First-principles data

MgZrPdCu (F-43m, no. 216), Mg_Pd^{0} center, 32 atoms per supercell by DFT (r2SCAN) → DOS within ~0.4 eV of EF 0.597 states/eV per atom
MnFePd3Ni3 (P4mm, no. 99), Ag_Mn center, 1 in every 4 substituted by WC → DOS within ~0.4 eV of EF 0.800 states/eV per atom, spin polarisation of the electronic states near the Fermi level -36.30 %, total magnetic moment per cell 34.03 μB, largest on-site spin moment 3.652 μB
ZrTiPd2Cu2Al2 (P-4m2) by hybrid DFT (HSE06) → DOS within ~0.4 eV of EF 0.334 states/eV per atom
Ni6AuIn4Bi (P-6m2, no. 187), Pb_In center (site 2 of 3), 1 in every 12 substituted by BEEF-vdW → DOS within ~0.4 eV of EF 0.608 states/eV per atom
TiV2WSi8 (P2, no. 3) by DFT-PBEsol → DOS within ~0.4 eV of EF 0.414 states/eV per atom
Sr5InGa5 (P-6m2, no. 187), He_i^{0} center, 33 atoms per supercell by HISS → DOS within ~0.4 eV of EF 0.419 states/eV per atom
PtPd6Au (P4/mmm, no. 123), Vac_Pd^{0} center (next to 4 Au and 8 Pd), 32 atoms per supercell by r2SCAN+SOC → DOS within ~0.4 eV of EF 1.387 states/eV per atom
ZrFe6P4 (P-6m2, no. 187), Vac_Fe^{0} center (12-fold site), 33 atoms per supercell by DFT (r2SCAN) → DOS within ~0.4 eV of EF 0.651 states/eV per atom